Computed values

Calculations on a Zn atom (bonded to 5 O at 1.94 to 2.24 Å) in amorphous oxide with a metal composition of In:Ga:Zn = 2:1:3 (melt-quench model no. 2, without defects) with r2SCAN (remark: such values missed their lab check; a learned potential made the glass; the sign means little, as η is near 1) yield a quadrupole coupling C_Q of ⁶⁷Zn of 14.6 MHz and a field-gradient asymmetry η of 0.93.
Calculations on cyclo[CH(CH2CH3)CH2CH2CH2CH2] adsorbed on Ni-terminated δ-Ni2Si(100) (axes b < a < c) with r²SCAN+rVV10//rev-vdW-DF2 (remark: the same calculation in rev-vdW-DF2 missed its lab check) yield an adsorption energy (negative if bound) of -1.04 eV and a formation energy (against CH4(g) and H2(g)) of 4.23 eV.
With binary-encounter-Bethe (BEB) theory on Hartree-Fock orbitals with an ωB97M-V threshold, we obtain for gaseous ReO (name: rhenium monoxide) (remark: not checked against measurements; Hartree-Fock's electronic state may differ from DFT's; a ground state's spin is unsure; lacks the spin-orbit correction) a total electron-impact ionization cross section at 10 eV of 0.247 Å², a total electron-impact ionization cross section at 12 eV of 0.780 Å², a total electron-impact ionization cross section at 15 eV of 1.63 Å², a total electron-impact ionization cross section at 20 eV of 3.04 Å², a total electron-impact ionization cross section at 30 eV of 4.83 Å² and a total electron-impact ionization cross section at 50 eV of 6.10 Å².
Calculations on the reaction Si-H + NH3 → Si-NH2 + H2 of one molecule with one Si-H bond in hydrogenated amorphous silicon-carbon alloy (a-SiC:H) with 42 at.% H (model composition Si40C44H60) (for a single site chosen for its low-energy product, bond length 1.5 Å, the Si under attack bound to 1 H and 3 C and the departing H to 1 Si) with r²SCAN on r²SCAN+rVV10 geometries (remark: not checked against measurements; the glass is a bond-switching model; other bonds change too) yield an energy of the molecule beside the bond before it reacts (relative to the free gas and the empty glass) of 0.85 eV.
With PBEsol, we obtain for the band of the bend of SiH bonded to Ge and two Si (2 modes per cell) at the reacting site after the step H* + H* → H2(g) (with one atom from each of two neighbouring top atoms that aren't dimerised (SiH-H and GeH-H); each site atom also has an outer H) on Si(001)-(2×1):H surface (2.4 nm² surface cell) (remark: not checked against measurements; the product may have lower forms; rough, from few k-points) an infrared intensity (per cell, summed over both in-plane directions) of 770 km/mol.
Calculations on Si(CH3)2(OH)–CH3 + HF2⁻(aq) (Si–C cleavage, low-k SiCOH cluster model) (reactants plus 3 explicit H2O, etchant conc. 1 M, direct non-adduct route) with ωB97M-V/C-PCM//B3LYP-D4 (remark: this method missed its lab check; the change with temperature is unreliable; B3LYP-D4 and ωB97M-V disagree, so the saddle may be misplaced) yield a log10 of the Eyring rate per bond in s⁻¹ (80 °C, 1 mol/L of etchant) of -13.5.
Calculations on an Er-on-Zn substitution (Er_{Zn}) in wurtzite zinc monoxide (P6_3mc) (q = +1) with PBEsol (partly with r²SCAN force constants) + T-matrix (remark: not checked against measurements; the defect's scattering is probably a little low; a weak resonance can come from the cell's size) yield a resonant phonon-scattering frequency of 1.3 THz.
Calculations on the aqueous equilibrium [Au(H2O)2]⁺ + SO4²⁻ ⇌ [Au(SO4)(H2O)]⁻ + H2O (ligand, in any protonation state: sulfate) with LC-ωPBE-D3(BJ)/SMD//B3LYP-D4 with no outer waters (remark: the same calculation in ωB97M-V/SMD missed its lab check; the method's mean absolute error on like measurements is 8.8 log units) yield a log10 of the binding constant at 25 °C of 9.0.
Calculations on the Al(CH3) adsorbate on Mo(110) with r²SCAN+rVV10//rev-vdW-DF2 (remark: the same calculation in rev-vdW-DF2 missed its lab check) yield a formation energy (against Al(s), CH4(g) and H2(g)) of -0.65 eV.
With ωB97M-V/SMD//B3LYP-D4, we obtain for acidic Ga–As hydrolysis (cluster: Ga(OH)2(H2O)-AsH2, model for: GaAs, etchant: aq. H3O⁺) (3 additional explicit water molecules, 1 M etchant, hydrolysis) (remark: this method missed its lab check; in ωB97M-V/SMD it lies below a neighboring minimum, so is no barrier from that side; includes the metal's uptake of water; the metal may hold too few waters) a Gibbs energy of the second transition state relative to the separated reactants (Ga-As breaks, 25 °C) of 8.1 kJ/mol.
Calculations on the reaction [C4H12NSi]* + Mo(NMe2)4 → NMe2* + [C4H12NSi]Mo(NMe2)3* (Mo(NMe2)4 = tetrakis(dimethylamido)molybdenum) at a full inhibitor layer of bis(dimethylamino)dimethylsilane (bound by SiMe2(NMe2)2 → SiC4H12N* + C2H6N*; 1.1 per nm²) on bare (100) face of TiN (surface cell area 1.78 nm²) with r²SCAN+rVV10 (remark: not checked against measurements; its electronic state is in doubt) yield a reaction energy (from the separated reactants to the adsorbed products) of 0.89 eV.
With RPBE on rescaled rev-vdW-DF2 geometries, we obtain for the RuAl(100) slab with one C atom substituted at the Ru site 4.3 Å below its Al-terminated surface (C shifts off the site during geometry optimization) (remark: the same calculation in rev-vdW-DF2 missed its lab check on pure metals) a substitution energy (C taken from gaseous CH4 minus 2 H2, Ru returned to solid Ru) of 4.16 eV.